{"formula": "Mn₄Rh₂PdAu", "sg": "Immm", "xc": "r²SCAN", "volumetric mass density [g/cm³]": 10.38, "atomisation energy per atom [eV per atom]": 4.37, "density of states at the Fermi energy [per eV per atom]": 0.327}
{"formula": "NaCaCrF₆", "sg": "P3̄1c", "xc": "r2SCAN+U", "volumetric mass density [g/cm³]": 3.17, "energy relative to competing phases [meV per atom]": 2}
{"formula": "CuNbS₂", "sg": "P6₃mc", "xc": "r²SCAN", "volumetric mass density [g/cm³]": 5.56, "atomisation energy per atom [eV per atom]": 4.95}
{"formula": "TlCa₂AsTe₄", "sg": "Cm", "xc": "r²SCAN", "volumetric mass density [g/cm³]": 5.60, "atomisation energy per atom [eV per atom]": 3.24}
{"formula": "Cr₂NCl", "sg": "Pna2₁", "xc": "r²SCAN", "volumetric mass density [g/cm³]": 3.72, "atomisation energy per atom [eV per atom]": 3.80, "density of states at the Fermi energy [per eV per atom]": 0.197}
{"formula": "RaSrCrTaO₆", "sg": "F4̄3m", "xc": "r²SCAN", "volumetric mass density [g/cm³]": 8.22, "atomisation energy per atom [eV per atom]": 6.23}
{"formula": "Tl₂LaBr₅", "sg": "Cmcm", "xc": "r2SCAN+rVV10", "volumetric mass density [g/cm³]": 5.73, "energy relative to competing phases [meV per atom]": 50, "atomisation energy per atom [eV per atom]": 3.65, "expt.": "Tl2LaBr5 (Pnma): density = 5.9 g/cm³ (single crystal, 5% Ce-doped)"}
{"formula": "VW₆BC₂", "sg": "Cmc2₁", "xc": "r²SCAN", "volumetric mass density [g/cm³]": 16.14, "energy relative to competing phases [meV per atom]": 228, "atomisation energy per atom [eV per atom]": 7.42, "density of states at the Fermi energy [per eV per atom]": 0.45}